Simulation summary

conversion of adsorbed CH2CHO and adsorbed oxygen into adsorbed CH2CO and adsorbed OH on Mo(110) / harmonic transition-state theory on r2SCAN+rVV10//rev-vdW-DF2 (remark: the same calculation in rev-vdW-DF2 missed its lab check on barriers) / log10(kf/s⁻¹) at 200 °C, per site at unit coverages: -3.7 / log10(kf/s⁻¹) at 300 °C, per site at unit coverages: -0.8 / log10(kf/s⁻¹) at 400 °C, per site at unit coverages: 1.3 / log10 kb (s⁻¹ per site, unit coverages) at 300 °C: 6.4
HNMe2 adsorbed on amorphous SiO2 with 4.1 OH per nm², coverage 0.69 per nm², reacted: C2H8N (with H from the surface, unbound) / r2SCAN+rVV10 (remark: this method missed its lab check; one small patch, and a learned potential made the glass; the surface is metastable, as it has a lower form; other products may be lower) / reactive chemisorption energy, gas-phase reference (negative = exothermic): -1.06 eV
a free-standing (101) film of 8 cation layers cut from polar orthorhombic (Pca21) ZrO2, polar axis c, with 1 × (O replaced by N on the positive face and O replaced by F on the negative face) per 37 Å² cell / r2SCAN+rVV10 (remark: not checked against measurements) / effective coordination number in cation layer 1, counted from the positively polarized surface: 5.2 / effective coordination number in cation layer 2, counted from the positively polarized surface: 6.4 / effective coordination number in cation layer 3, counted from the positively polarized surface: 6.8 / effective coordination number in cation layer 4, counted from the positively polarized surface: 6.8 / effective coordination number in cation layer 5, counted from the positively polarized surface: 6.6 / effective coordination number in cation layer 6, counted from the positively polarized surface: 6.7
clean tungsten (110) surface, reaction Hf(NEtMe)4 → C12H31HfN4* + H* (by C-H scission; Hf(NEtMe)4 = tetrakis(ethylmethylamido)hafnium) at a full inhibitor layer of butanethiol (bound by BuSH → C4H9* + S* + ½ H2; 2.7 per nm²), 1.48 nm² supercell, gas pressure 10 Pa / transition-state theory on r2SCAN+rVV10 (remark: not checked against measurements; the inhibitors move aside, over an unknown barrier; with estimated vibrations) / Arrhenius activation energy for reaction from the adsorbed state (250 °C): 0.95 eV / log10 of the prefactor of the reaction from the adsorbed state in s⁻¹ at 250 °C: 9.4 / log10 of the rate constant from the adsorbed state in s⁻¹ at 250 °C: 0.2 / decadic logarithm of the reaction probability per incident molecule at 250 °C: -10.7
gas-phase reaction Co(CO)2(NO)(OH2) → Co(CO)2(NO) + H2O / PBE0-D3(BJ) / d_reactant(Co-O), leaving ligand: 2.172 Å / cumulative Wiberg-Mayer bond order of the leaving ligand to the remaining fragment: 0.14 / relaxed force constant of the cleaved bond, before cleavage: 58 N/m / q_Bader(leaving ligand) in the reactant: 0.05 e / De (frozen fragment geometries): 62 kJ mol⁻¹
outward O diffusion at Si-terminated C54 TiSi2(111), axes a < b < c, 1.5 O atoms/nm², from its most stable site 2.15 to 4.3 Å deep to that up to 2.15 Å deep / r2SCAN+rVV10 on rescaled rev-vdW-DF2 geometries (remark: not checked against measurements; the clean surface is partly reconstructed) / overall classical barrier height (ZPE excluded): 0.53 eV
GaN (wurtzite), Zn content 25% and Si content 25% of cation sites, unstressed, one Ga24Zn12Si12N48 SQS, +P to −P along the lowest unconstrained path located, 48 f.u. switched / HSE06 on r2SCAN+rVV10 geometries (remark: not checked against measurements) / ferroelectric switching barrier: 103.9 meV per formula unit
chlorine adatom on free-standing single-layer 1T-SnSe2 / r2SCAN+rVV10 + SOC (remark: such values missed their lab check) / ε(+1/−1) − Ev: 0.76 eV / Ec − ε(+1/−1): 0.32 eV / charge-state transition energy E(+1/-1) on the absolute vacuum scale: -5.54 eV